Within r2SCAN+rVV10, one Cr atom on free-standing pristine monolayer 1H-MoTe2 (where it lands, in a periodic sheet of 63 atoms) is found to have a HOMO energy relative to the vacuum level on the atom's side of -4.13 eV and an ε_LUMO relative to E_vac on the atom's side of -3.82 eV.
gaseous Ga(SH)3⁻ (doublet, anion of: tris(sulfanyl)gallium) was studied in ωB97X-D3(BJ), where its ZPE equals 0.738 eV, its min. harmonic vib. freq. equals 76 cm^-1 and its harmonic wavenumber of the highest-frequency mode equals 2748 cm^-1.
Within r2SCAN+rVV10, a substrate-free ZrO₂ film with a thickness of 6 cation layers, cut parallel to the (001) plane of the polar Pca21 crystal (polar axis along c, 1 H₂O adsorbed on each surface and 1 H⁺ transferred from the positive to the negative surface per 27 Å² cell) (remark: not checked against measurements) is found to have a surface stress f along the 5.06 Å cell axis (f > 0 for tension) of 0.91 N/m, a surface stress component perpendicular to the 5.06 Å axis (positive in tension) of -0.20 N/m and a magnitude of the surface shear stress along the 5.06 Å cell edge of 2.09 N/m.
Within scalar-relativistic PBE0, a pair of neutral C and Au atoms in vacuum (lowest state identified, atoms colliding head-on, vs. initial relative kinetic energy) (remark: not checked against measurements) is found to have a closest-approach distance at 1 eV of 1.438 Å, a closest-approach distance at 3 eV of 1.377 Å, a closest-approach distance at 10 eV of 1.248 Å, a closest-approach distance at 30 eV of 1.074 Å, a closest-approach distance at 100 eV of 0.855 Å and a closest-approach distance at 300 eV of 0.658 Å.